PtNiSi2 in Pmn21, (100) surface, 5.3 Å film
functional: DFT-PBEsol
density of states within about 0.2 eV of the Fermi level: 0.456 states/eV per atom

monoclinic Sc<sub>4</sub>AlGaN<sub>6</sub> in Cm
functional: DFT-PBEsol
hole mass (harmonic mean over directions): 0.478 m_e
energy of mixing from Sc5GaN6 and Al5GaN6 in the C2/m structure: 41.40 meV/atom

hexagonal ZrWC<sub>2</sub> in P-6m2
functional: DFT (LDA)
density of states within about 0.2 eV of the Fermi level: 0.178 states/eV per atom

monoclinic ordered GaP<sub>0.2</sub>As<sub>0.8</sub> in Cm, In<sub>Ga</sub> (site 3 of 5), sublattice concentration 1/15
functional: DFT (LDA)
remark: doubtful: it includes the strain energy of another functional's geometry
substitution energy: 0.37 eV

orthorhombic CrMo<sub>2</sub>B<sub>12</sub> in Immm
functional: SevenNet-0 (machine-learned potential)
formation energy: -0.24 eV per atom

orthorhombic KLaHf<sub>2</sub>O<sub>6</sub>(100) surface in Imm2, 5.9 Å thick
functional: DFT-r2SCAN
ionization potential: 5.52 eV

In3Ga2P2As3 in R3m, (11-20) surface, 6.2 Å film
functional: DFT-PBEsol
electron affinity: 4.71 eV

Ag3Br2I in I4/mmm
functional: PET-MAD-S 1.6 (machine-learned potential)
remark: without LO-TO splitting
highest zone-center phonon frequency: 126 cm⁻¹

In5GaTe2Se4, sheet
functional: DFT-PBEsol
mean distance to the nearest neighbour: 2.637 Å
height between the outermost atoms: 5.761 Å
lattice constant a: 4.051 Å
lattice constant b: 21.01 Å
mean distance from Se to its 3 nearest neighbours: 2.627 Å
mean distance from Te to its 3 nearest neighbours: 2.786 Å

ScB<sub>2</sub>, (11-20)-oriented slab, approximately 11 Å thick
functional: DFT (LDA)
density of states within about 0.2 eV of the Fermi level: 0.385 states/eV per atom

rhombohedral NaLiNb<sub>2</sub>O<sub>6</sub> in R3, Ti<sub>Nb</sub> (3-fold site), sublattice concentration 1/8
functional: DFT-PBEsol
calculated widest gap near the Fermi level: 3.865 eV
calculated gap between filled and empty levels: 0.000 eV

trigonal ordered W<sub>0.5</sub>Mo<sub>0.5</sub>S<sub>2</sub> in P-3m1, Nb<sub>W</sub>, sublattice concentration 1/6
functional: rVV10
remark: doubtful
net spin moment of the cell: 0.196 μB
largest spin moment on one atom: 0.029 μB

tetragonal Cs<sub>2</sub>SnClI<sub>5</sub> in I4mm
functional: DFT-PBE
formation energy: -1.17 eV per atom

cubic NbO(110) surface in Pm-3m, 7.9 Å thick
functional: DFT-PBE
density of states within about 0.2 eV of the Fermi level: 0.662 states/eV per atom

rhombohedral GaF<sub>3</sub> in R-3c, H<sub>i</sub>[0], 32-atom supercell
functional: DFT-PBE
largest shift of a host atom: 0.352 Å

orthorhombic HfPtSi(001) surface in Pnma, 15.0 Å thick
functional: DFT-PBEsol
work function: 4.24 eV

cubic CsKO(110) surface in F-43m, 11.7 Å thick
functional: HSE06@PBE
calculated smallest direct gap: 2.327 eV

hexagonal PdAg<sub>3</sub>(11-20) surface in P-6m2, 5.6 Å thick
functional: DFT-PBEsol
work function: 4.40 eV

beta-Sn3N4 in P63/m, (0001) surface, 3.4 Å film
functional: DFT-PBE
remark: doubtful: it includes the strain energy of another functional's geometry
surface energy: 0.92 J/m²

cubic BP, Li<sub>i</sub>[0], 54-atom supercell
functional: DFT-PBEsol
largest shift of a host atom: 0.054 Å

rhombohedral MnBi<sub>2</sub>Se<sub>2</sub>Te<sub>2</sub> in R-3m, Mn<sub>Te</sub>[0], 28-atom supercell
functional: PBE+D3(BJ)
net spin moment of the cell: 23 μB
largest spin moment on one atom: 4.268 μB

monoclinic NbWS<sub>4</sub> in Cm
functional: DFT (LDA)
density of states within about 0.2 eV of the Fermi level: 0.457 states/eV per atom

anatase IrO2 in I41/amd, (110) surface, 6.8 Å film
functional: DFT-PBEsol
work function: 5.81 eV

Tl<sub>2</sub>O, two-dimensional crystal
functional: DFT-PBEsol
electron affinity: 4.08 eV

orthorhombic ordered W<sub>0.25</sub>Mo<sub>0.75</sub>(110) surface in Cmme, 6.5 Å thick
functional: PET-OMat-S (machine-learned potential)
surface energy: 3.08 J/m²

orthorhombic TaNb<sub>2</sub>N<sub>3</sub> in Amm2, V<sub>N</sub>[0] (next to 2 Nb and 4 Ta), 30-atom cell, chemical potentials of the pure elements
functional: PET-OMat-S (machine-learned potential)
formation energy: 3.88 eV

monoclinic ZrS<sub>3</sub> in P2<sub>1</sub>/m, N<sub>S</sub> (site 3 of 3), biaxial ε<sub>∥</sub> = +2% on (001), doping level 1/24
functional: rVV10
net spin moment of the cell: 1 μB
largest spin moment on one atom: 0.255 μB

monoclinic RuCoGeSi(100) surface in P2<sub>1</sub>, 13.9 Å thick
functional: DFT-r2SCAN
density of states within about 0.2 eV of the Fermi level: 0.380 states/eV per atom
spin polarisation near the Fermi level: -3.90 %
largest spin moment on one atom: 1.021 μB

orthorhombic Ge<sub>2</sub>SiC(100) surface in Pmn2<sub>1</sub>, 6.2 Å thick
functional: DFT-PBEsol
density of states within about 0.2 eV of the Fermi level: 0.213 states/eV per atom

rhombohedral La<sub>4</sub>Hf<sub>3</sub>ZrO<sub>14</sub> in R-3m
functional: DFT-PBEsol
remark: doubtful
mean electron effective mass: 0.88 electron masses

WC-type MoP(11-20) surface, 14.6 Å thick
functional: DFT-PBEsol
density of states within about 0.2 eV of the Fermi level: 0.718 states/eV per atom

trigonal ScAl<sub>2</sub>N<sub>3</sub>(0001) surface in P-3m1, 12.7 Å thick
functional: DFT-PBEsol
calculated smallest direct gap: 2.986 eV